DFT results

## Ge2OF5 [C2/m, No. 12]
LAK results
remark: doubtful: it includes the strain energy of another functional's geometry
formation energy per atom: -2.46 eV atom⁻¹

## InGaSb2 [P3m1]
r²SCAN results
remark: doubtful: it includes the strain energy of another functional's geometry
formation energy per atom: -0.20 eV atom⁻¹

## Zn3PbMg2Te6 [P3m1, No. 156]
PET-MAD-S 1.6 (machine-learned potential) results
formation energy per atom: -0.68 eV atom⁻¹

## Fe3NiN [Pm-3m]
RPBE results
formation energy per atom: 0.00 eV atom⁻¹

## Sr4As2O [I4/mmm, No. 139]
GGA-PBE results
formation energy per atom: -1.60 eV atom⁻¹

## Co3ZnF8 [P2/m]
GGA-PBEsol results
remark: doubtful: it includes the strain energy of another functional's geometry
formation energy per atom: -1.76 eV atom⁻¹

## MoTi3Si4 [Pmmm, No. 47]
PET-OMat-S (machine-learned potential) results
formation energy per atom: -0.43 eV atom⁻¹

## Fe21V2P6 [Fm-3m, No. 225]
GGA-PBE results
formation energy per atom: -0.31 eV atom⁻¹

## Ga2InBiO6 [R3, No. 146]
LDA results
remark: doubtful: it includes the strain energy of another functional's geometry
formation energy per atom: -1.77 eV atom⁻¹

## MoSnO4 [Cmmm]
GGA-PBE results
formation energy per atom: -1.66 eV atom⁻¹

## ZnHgTe2 [P-4m2, No. 115]
PET-OMat-S (machine-learned potential) results
formation energy per atom: -0.31 eV atom⁻¹

## Ni2Ir2SiGe [P3m1, No. 156]
GGA-PBE results
formation energy per atom: -0.26 eV atom⁻¹

## IrRu [P-6m2, No. 187]
GGA-PBE results
formation energy per atom: -0.02 eV atom⁻¹

## LaLiGeP2 [Pmmm, No. 47]
GGA-PBE results
formation energy per atom: -0.75 eV atom⁻¹

## As2Pb2O7 [Fd-3m, No. 227]
AM05 results
remark: doubtful: it includes the strain energy of another functional's geometry
formation energy per atom: -0.97 eV atom⁻¹

## Bi2As4SeTe8 [Cm, No. 8]
r2SCAN+rVV10 results
remark: doubtful: it includes the strain energy of another functional's geometry
formation energy per atom: -0.08 eV atom⁻¹